Calculated properties

- H-covered 4H-SiC(11-20), neutral N atom on C's site, 1.07 nm² cell: HSE06-D3(BJ)//r²SCAN+rVV10 (remark: r2SCAN+rVV10 missed its lab check; its electronic state is in doubt; may include the trapping of the dopant's carrier) segregation energy from the fifth atomic layer to the top atomic layer (negative if favourable) 0.22 eV, segregation energy from the fifth to the third atomic layer (negative if favorable) 0.04 eV, segregation energy from the fifth atomic layer to the fourth atomic layer (negative if favourable) 0.00 eV, segregation energy from the fifth atomic layer to the top atomic layer, with that site's H gone to the gas as ½ H2 (negative if favourable) -1.72 eV